Simulation summary

LDA (VWN) run on tetragonal Br1 O1 Sm1 (P4/nmm) finished: spin polarisation near the Fermi level = 99.99 %, largest spin moment on one atom = 5.138 μB
DFT-PBEsol run on FeCo2Pt2Pd3 (I4mm), 1 + 1 superlattice finished: spin polarisation near the Fermi level = -38.13 %
WC run on tetragonal Co1 Fe1 Ru4 Sc6 (P4/mmm), superlattice, 1/1 stacking finished: spin polarisation near the Fermi level = -21.95 %, largest spin moment on one atom = 1.676 μB